r2SCAN gives diffusion of the Si self-interstitial along the coincidence interface of B20 CoSi(001) with Ta-terminated WC-type TaN(0001) (matched at 8:21 surface cells, rotated by 0°, TaN strained by -0.5% and -1.5%) (remark: this method missed its lab check; an idealized interface; a path might leave an antisite behind; the host has moments that may be an artifact; not relaxed in its magnetic state; the interface was relaxed in a higher electronic state) a migration barrier along [100] of 2.06 eV and a migration barrier along [010] of 2.06 eV.